NO overlayer on Ru(10-15), 1.35 nm² cell; optB88-vdW//rev-vdW-DF2; average adsorption energy per adsorbate at a coverage of 0.7 nm⁻² (negative if bound): -3.13 eV; average adsorption energy per adsorbate at a coverage of 3.0 nm⁻² (negative if bound): -3.00 eV; average adsorption energy per adsorbate at a coverage of 4.4 nm⁻² (negative if bound): -2.94 eV; average adsorption energy per adsorbate at a coverage of 5.9 nm⁻² (negative if bound): -2.90 eV; average adsorption energy per adsorbate at a coverage of 7.4 nm⁻² (negative if bound): -2.80 eV; average adsorption energy per adsorbate at a coverage of 8.9 nm⁻² (negative if bound): -2.76 eV
CO overlayer on Mo(321), 1.11 nm² cell; rev-vdW-DF2 (remark: the surface itself rearranges; at best metastable in rev-vdW-DF2; a forced packing, past saturation; may be far too high, as forms that rebuild the surface were set aside); average adsorption energy per adsorbate at a coverage of 19.8 nm⁻² (negative if bound): -1.01 eV